Pb3HgTe4 (space group P-1), P-1 order; DFT-r2SCAN (remark: doubtful: a label or description may not fit the structure that was computed); ΔE vs. C2/m order 0.183 meV/atom
SnTeS4 (space group #2), P-1 order with 50% unlike pairs; mBEEF (remark: doubtful: it includes the strain energy of another functional's geometry); ΔE vs. C2/m order -4.462 meV/atom
CdClI (space group #10); rev-vdW-DF2; ΔE vs. C2/m order 4.033 meV/atom
SnGe3P4 (space group #6); HSE12s (remark: doubtful: it includes the strain energy of another functional's geometry); ΔE vs. C2/m order 5.143 meV/atom
V-Nb-W compound V10NbW (space group #10); BEEF-vdW (remark: doubtful: it includes the strain energy of another functional's geometry); ΔE vs. C2/m order -1.083 meV/atom
copper zinc tin oxide Cu2ZnSnO4 (space group #1); DFT-PBEsol; ΔE vs. C2/m order 18.82 meV/atom
Rb2BaZn2S4 (space group P1); DFT-PBEsol; ΔE vs. C2/m order 26.93 meV/atom
magnesium zinc cadmium oxide Mg2ZnCdO4 (space group #1), P1 order; DFT-HSE06 (remark: doubtful: it includes the strain energy of another functional's geometry); ΔE vs. C2/m order 2.153 meV/atom
ZrICl (space group #2); SOGGA11-X (remark: doubtful: it includes the strain energy of another functional's geometry); ΔE vs. C2/m order 23.57 meV/atom
Hf3PtSe8 (space group P1), P1 order; PET-OMAD-S+D3(BJ) (machine-learned potential) (remark: doubtful: a label or description may not fit the structure that was computed); ΔE vs. C2/m order 17.11 meV/atom
yttrium tin telluride Y2SnTe4 (space group #2), P-1 order; DFT-HSE06; ΔE vs. C2/m order 6.098 meV/atom
Co-Cu-Ni compound Co2Cu2Ni (space group #2), P-1 order with 61% unlike pairs; optPBE-vdW (remark: doubtful: it includes the strain energy of another functional's geometry); ΔE vs. C2/m order -2.157 meV/atom